First-principles data

* MgCd4S5 (space group R3m, rhombohedral), -3.6% (11-20) biaxial strain: PET-MAD-S 1.6 (machine-learned potential) atomic volume 24.0 Å^3/atom
* Li2PbGeS4 (space group I-42m): mBEEF (remark: doubtful: it relaxed to a cell whose proportions differ from the given one's by over 8%) atomic volume 21.3 Å^3/atom
* L21 Cu2ZnAl: DFT (r2SCAN) atomic volume 12.6 Å^3/atom
* NbPt (space group Pmma, orthorhombic): HSE12s atomic volume 16.0 Å^3/atom